First-principles data

Compound, Case, Functional, Remark, Ec − ε(+1/-1) [eV]
F occupying the oxygen site in underdense a-InGaZnO4 (ρ = 5.24 g cm⁻³), mean for 6 sites with 2 gallium and 1 zinc next to the oxygen being replaced, hybrid DFT (HSE06), "a learned potential made the glass; not checked against measurements; some of its traps are shallow in r2SCAN, and may ionise in a larger cell", -0.54